- cubic ruthenium hafnium silicide (Ru2HfSi) (Fm-3m, cubic), substitutional C impurity at the Si site, growth conditions most conducive to defect formation: r²SCAN with HSE06 band edges (remark: further charges may be stable) defect formation energy at the valence band maximum (q = 0) 4.27 eV, defect formation energy at the valence band maximum (q = -2) 5.02 eV
- tetragonal magnesium cadmium zinc selenide (MgCdZn2Se4) (I-42m, tetragonal), vacant Cd site, growth conditions most conducive to defect formation: r²SCAN+rVV10 with HSE06 band edges (remark: further charges may be stable) defect formation energy at the valence band maximum (q = +2) 1.54 eV, defect formation energy at the valence band maximum (q = +1) 2.25 eV, defect formation energy at the valence band maximum (q = 0) 2.42 eV, defect formation energy at the valence band maximum (q = -1) 2.82 eV, defect formation energy at the valence band maximum (q = -2) 4.09 eV
- L21 Ru2TiSn, vacant Sn site, growth conditions most conducive to defect formation: r²SCAN with HSE06 band edges (remark: further charges may be stable) defect formation energy at the valence band maximum (q = -4) 2.21 eV
- 3R-MoS2 (R3m), Pm on Mo's site, in the growth that favours it most: r²SCAN+rVV10 with HSE06 band edges (remark: further charges may be stable) defect formation energy at the valence band maximum (q = -1) 5.15 eV